Computed values

At the transition-state theory on optB88-vdW//r2SCAN+rVV10 level, the reaction Mo(MeCp)(CO)2(NO) → O* + C8H7MoNO2* (Mo(MeCp)(CO)2(NO) = dicarbonyl(methylcyclopentadienyl)(nitrosyl)molybdenum) at a full inhibitor layer of acetic acid (bound by AcOH → C2H3O2* + ½ H2; 7.4 per nm²), less one molecule per cell, on bare W(110) surface (A = 1.48 nm², P = 10 Pa) (remark: not checked against measurements; a product has no bond to the surface, and might desorb; its electronic state is in doubt; with estimated vibrations) shows a log10 of the net rate per site in s⁻¹, ignoring competing reactions (150 °C) of -17.6, a log10 of the net rate per site in s⁻¹, ignoring competing reactions (250 °C) of -15.2 and a log10 of the net rate per site in s⁻¹, ignoring competing reactions (350 °C) of -13.6.
At the rev-vdW-DF2 level, the band of the bend of OH bonded to two Hf (the higher in wavenumber of 2 such; 3 modes per cell) on hydroxylated monoclinic HfO2(-111), with 2.3 terminal OH, 2.3 bridging OH and 2.3 H2O per nm² (1.3 nm² cell) (remark: not checked against measurements) shows an infrared intensity (per cell, field normal to the surface) of 9.4 km/mol.